DFT-r2SCAN run on LuSbO4 [I41/amd] finished: onset of strong absorption (10 per μm) = 3.906 eV, reflectance at 589 nm = 12.07 %, refractive index at 589 nm = 2.065, extinction coefficient at 589 nm = 0.000, refractive index at 193 nm = 2.157, extinction coefficient at 193 nm = 0.295
LAK run on SbP3 [R3] finished: onset of strong absorption (10 per μm) = 1.534 eV, reflectance at 589 nm = 41.04 %, refractive index at 589 nm = 4.330, extinction coefficient at 589 nm = 0.984, refractive index at 193 nm = 1.741, extinction coefficient at 193 nm = 2.567